DFT results

We ran r²SCAN+rVV10 shifted to the HSE06 gap on triclinic ScSe2Br2 [P-1] and found that its calculated absorption onset relative to the band gap is 0.17 eV, its direct absorption onset at α = 10 μm⁻¹ is 2.10 eV, its 589 nm absorption coefficient due to k-conserving transitions is 11 per μm and its η_max of an ideal 0.5 μm thick solar cell (direct transitions only) is 16.0 %. When tetragonal CuSrAs [I41md] is calculated with r²SCAN shifted to the HSE06 gap, the calculated absorption onset relative to the band gap is 0.28 eV, the direct absorption onset at α = 10 μm⁻¹ is 1.92 eV, the 589 nm absorption coefficient due to k-conserving transitions is 20 per μm and the η_max of an ideal 0.5 μm thick solar cell (direct transitions only) is 15.0 %. We ran r²SCAN+rVV10 shifted to the HSE06 gap on monoclinic Ba4SbAsCl2 [P2/m] and found that its calculated absorption onset relative to the band gap is 0.14 eV, its direct absorption onset at α = 10 μm⁻¹ is 2.04 eV, its 589 nm absorption coefficient due to k-conserving transitions is 10 per μm and its η_max of an ideal 0.5 μm thick solar cell (direct transitions only) is 29.8 %. We ran r²SCAN shifted to the HSE06 gap + spin-orbit coupling on monoclinic PdNiSc2Sb2 [Pm] and found that its calculated absorption onset relative to the band gap is 0.95 eV, its direct absorption onset at α = 10 μm⁻¹ is 1.36 eV, its 589 nm absorption coefficient due to k-conserving transitions is 33 per μm and its η_max of an ideal 0.5 μm thick solar cell (direct transitions only) is 0.7 %. When Am4OBr6 [P63mc] is calculated with r²SCAN+rVV10 shifted to the HSE06 gap, the calculated absorption onset relative to the band gap is 0.55 eV, the direct absorption onset at α = 10 μm⁻¹ is 2.60 eV, the 589 nm absorption coefficient due to k-conserving transitions is 0.11 per μm and the η_max of an ideal 0.5 μm thick solar cell (direct transitions only) is 12.8 %. We ran r²SCAN+rVV10 shifted to the HSE06 gap on tetragonal ordered RbYbSb0.5As0.5 [P4mm] and found that its calculated absorption onset relative to the band gap is 0.14 eV, its direct absorption onset at α = 10 μm⁻¹ is 1.85 eV, its 589 nm absorption coefficient due to k-conserving transitions is 14 per μm and its η_max of an ideal 0.5 μm thick solar cell (direct transitions only) is 26.5 %. We ran r²SCAN+rVV10 shifted to the HSE06 gap on monoclinic PaAg2Cs2Se4 [C2/m] and found that its calculated absorption onset relative to the band gap is 0.39 eV, its direct absorption onset at α = 10 μm⁻¹ is 3.76 eV, its 589 nm absorption coefficient due to k-conserving transitions is 0.41 per μm and its η_max of an ideal 0.5 μm thick solar cell (direct transitions only) is 9.3 %. When Ag2GaAlTe4 [I-4] is calculated with r²SCAN+rVV10 shifted to the HSE06 gap, the calculated absorption onset relative to the band gap is 0.17 eV, the direct absorption onset at α = 10 μm⁻¹ is 2.45 eV, the 589 nm absorption coefficient due to k-conserving transitions is 3.8 per μm and the η_max of an ideal 0.5 μm thick solar cell (direct transitions only) is 25.3 %. We ran r²SCAN+rVV10 shifted to the HSE06 gap on tetragonal OsTl2Cl6 [I4/mmm] and found that its calculated absorption onset relative to the band gap is 0.18 eV, its direct absorption onset at α = 10 μm⁻¹ is 2.63 eV, its 589 nm absorption coefficient due to k-conserving transitions is 1.8 per μm and its η_max of an ideal 0.5 μm thick solar cell (direct transitions only) is 14.4 %. When tetragonal RhPdGeO6 [P42nm] is calculated with r²SCAN shifted to the HSE06 gap, the calculated absorption onset relative to the band gap is 0.06 eV, the direct absorption onset at α = 10 μm⁻¹ is 1.60 eV, the 589 nm absorption coefficient due to k-conserving transitions is 15 per μm and the η_max of an ideal 0.5 μm thick solar cell (direct transitions only) is 29.7 %. When Cs3Ce3ThTe8 [R-3m] is calculated with r²SCAN+rVV10 shifted to the HSE06 gap, the calculated absorption onset relative to the band gap is 0.06 eV, the direct absorption onset at α = 10 μm⁻¹ is 3.49 eV, the 589 nm absorption coefficient due to k-conserving transitions is 0.00 per μm and the η_max of an ideal 0.5 μm thick solar cell (direct transitions only) is 8.2 %. We ran r²SCAN+rVV10 shifted to the HSE06 gap on C14H8N6O2 [P21/c] and found that its calculated absorption onset relative to the band gap is 0.11 eV, its direct absorption onset at α = 10 μm⁻¹ is 2.62 eV, its 589 nm absorption coefficient due to k-conserving transitions is 0.00 per μm and its η_max of an ideal 0.5 μm thick solar cell (direct transitions only) is 10.0 %. When monoclinic Sr3Ba2Sb4 [P21/c] is calculated with r²SCAN+rVV10 shifted to the HSE06 gap, the calculated absorption onset relative to the band gap is 0.18 eV, the direct absorption onset at α = 10 μm⁻¹ is 2.10 eV, the 589 nm absorption coefficient due to k-conserving transitions is 11 per μm and the η_max of an ideal 0.5 μm thick solar cell (direct transitions only) is 23.0 %. We ran r²SCAN shifted to the HSE06 gap on K3AgPu2O9 [P-3m1] and found that its calculated absorption onset relative to the band gap is 0.08 eV, its direct absorption onset at α = 10 μm⁻¹ is 2.30 eV, its 589 nm absorption coefficient due to k-conserving transitions is 0.67 per μm and its η_max of an ideal 0.5 μm thick solar cell (direct transitions only) is 19.2 %. We ran r²SCAN+rVV10 shifted to the HSE06 gap on stannite HgCu2SiTe4 and found that its calculated absorption onset relative to the band gap is 0.08 eV, its direct absorption onset at α = 10 μm⁻¹ is 1.80 eV, its 589 nm absorption coefficient due to k-conserving transitions is 23 per μm and its η_max of an ideal 0.5 μm thick solar cell (direct transitions only) is 26.1 %. We ran r²SCAN+U+rVV10 shifted to the HSE06 gap on monoclinic Cr2PbRb3Br9 [Cm] and found that its calculated absorption onset relative to the band gap is 0.08 eV, its direct absorption onset at α = 10 μm⁻¹ is 2.12 eV, its 589 nm absorption coefficient due to k-conserving transitions is 9.4 per μm and its η_max of an ideal 0.5 μm thick solar cell (direct transitions only) is 23.3 %. We ran r²SCAN shifted to the HSE06 gap on monoclinic NpNi2Na2S4 [C2/m] and found that its calculated absorption onset relative to the band gap is 0.17 eV, its direct absorption onset at α = 10 μm⁻¹ is 2.06 eV and its η_max of an ideal 0.5 μm thick solar cell (direct transitions only) is 21.6 %. We ran r²SCAN+U shifted to the HSE06 gap on monoclinic VNbCa2O6 [P21/c] and found that its calculated absorption onset relative to the band gap is 0.34 eV, its direct absorption onset at α = 10 μm⁻¹ is 2.77 eV, its 589 nm absorption coefficient due to k-conserving transitions is 0.00 per μm and its η_max of an ideal 0.5 μm thick solar cell (direct transitions only) is 8.1 %. We ran r²SCAN shifted to the HSE06 gap on rhombohedral NpPrO4 [R-3m] (remark: 4f levels left out) and found that its calculated absorption onset relative to the band gap is 0.28 eV, its direct absorption onset at α = 10 μm⁻¹ is 2.91 eV, its 589 nm absorption coefficient due to k-conserving transitions is 0.00 per μm and its η_max of an ideal 0.5 μm thick solar cell (direct transitions only) is 9.5 %. When orthorhombic CuYPbSe3 [Cmcm] is calculated with r²SCAN shifted to the HSE06 gap, the calculated absorption onset relative to the band gap is 0.20 eV, the direct absorption onset at α = 10 μm⁻¹ is 2.79 eV, the 589 nm absorption coefficient due to k-conserving transitions is 0.00 per μm and the η_max of an ideal 0.5 μm thick solar cell (direct transitions only) is 15.9 %. We ran r²SCAN shifted to the HSE06 gap on monoclinic PaAc3Sr2N6 [C2/m] and found that its calculated absorption onset relative to the band gap is 0.31 eV, its direct absorption onset at α = 10 μm⁻¹ is 2.45 eV, its 589 nm absorption coefficient due to k-conserving transitions is 8.7 per μm and its η_max of an ideal 0.5 μm thick solar cell (direct transitions only) is 22.6 %. We ran r²SCAN+rVV10 shifted to the HSE06 gap on SrSe3 [P-421m] and found that its calculated absorption onset relative to the band gap is 0.18 eV, its direct absorption onset at α = 10 μm⁻¹ is 2.73 eV, its 589 nm absorption coefficient due to k-conserving transitions is 0.39 per μm and its η_max of an ideal 0.5 μm thick solar cell (direct transitions only) is 17.7 %. When monoclinic UCrSe4 [P2/m] is calculated with r²SCAN+rVV10 shifted to the HSE06 gap, the calculated absorption onset relative to the band gap is 0.41 eV, the direct absorption onset at α = 10 μm⁻¹ is 2.09 eV, the 589 nm absorption coefficient due to k-conserving transitions is 11 per μm and the η_max of an ideal 0.5 μm thick solar cell (direct transitions only) is 21.6 %. We ran r²SCAN+rVV10 shifted to the HSE06 gap on monoclinic PaSr2Tl3Se6 [C2/m] and found that its calculated absorption onset relative to the band gap is 0.60 eV, its direct absorption onset at α = 10 μm⁻¹ is 3.15 eV, its 589 nm absorption coefficient due to k-conserving transitions is 0.00 per μm and its η_max of an ideal 0.5 μm thick solar cell (direct transitions only) is 6.3 %. We ran r²SCAN shifted to the HSE06 gap on orthorhombic SnCaS3 [Pnma] and found that its calculated absorption onset relative to the band gap is 0.48 eV, its direct absorption onset at α = 10 μm⁻¹ is 2.77 eV, its 589 nm absorption coefficient due to k-conserving transitions is 1.1 per μm and its η_max of an ideal 0.5 μm thick solar cell (direct transitions only) is 15.4 %. When Ca3Th2ZrP6 [C2/m] is calculated with r²SCAN shifted to the HSE06 gap, the calculated absorption onset relative to the band gap is 0.63 eV, the direct absorption onset at α = 10 μm⁻¹ is 1.33 eV, the 589 nm absorption coefficient due to k-conserving transitions is 36 per μm and the η_max of an ideal 0.5 μm thick solar cell (direct transitions only) is 7.7 %. We ran r²SCAN+rVV10 shifted to the HSE06 gap on rhombohedral ordered BaTe0.5S0.5 [R3m] and found that its calculated absorption onset relative to the band gap is 0.30 eV, its direct absorption onset at α = 10 μm⁻¹ is 3.14 eV, its 589 nm absorption coefficient due to k-conserving transitions is 0.00 per μm and its η_max of an ideal 0.5 μm thick solar cell (direct transitions only) is 7.2 %. When MgCoMn3O8 [R-3m] is calculated with r²SCAN+U shifted to the HSE06 gap, the calculated absorption onset relative to the band gap is 0.04 eV, the direct absorption onset at α = 10 μm⁻¹ is 3.73 eV, the 589 nm absorption coefficient due to k-conserving transitions is 0.00 per μm and the η_max of an ideal 0.5 μm thick solar cell (direct transitions only) is 9.3 %. When monoclinic Mn2CrP3O12 [C2/c] is calculated with r²SCAN+U shifted to the HSE06 gap, the calculated absorption onset relative to the band gap is 0.20 eV, the direct absorption onset at α = 10 μm⁻¹ is 3.14 eV, the 589 nm absorption coefficient due to k-conserving transitions is 0.00 per μm and the η_max of an ideal 0.5 μm thick solar cell (direct transitions only) is 7.8 %. We ran r²SCAN+rVV10 shifted to the HSE06 gap on rhombohedral Pu3NpK3Te8 [R-3m] and found that its calculated absorption onset relative to the band gap is 0.48 eV, its direct absorption onset at α = 10 μm⁻¹ is 2.29 eV, its 589 nm absorption coefficient due to k-conserving transitions is 1.4 per μm and its η_max of an ideal 0.5 μm thick solar cell (direct transitions only) is 17.5 %. When monoclinic C9H5AsS2 [P21/c] is calculated with r²SCAN+rVV10 shifted to the HSE06 gap, the calculated absorption onset relative to the band gap is 0.05 eV, the direct absorption onset at α = 10 μm⁻¹ is 2.34 eV, the 589 nm absorption coefficient due to k-conserving transitions is 0.00 per μm and the η_max of an ideal 0.5 μm thick solar cell (direct transitions only) is 15.7 %. We ran r²SCAN+rVV10 shifted to the HSE06 gap on triclinic TcAgCl5 [P-1] and found that its calculated absorption onset relative to the band gap is 0.16 eV, its direct absorption onset at α = 10 μm⁻¹ is 2.37 eV, its 589 nm absorption coefficient due to k-conserving transitions is 0.53 per μm and its η_max of an ideal 0.5 μm thick solar cell (direct transitions only) is 18.9 %.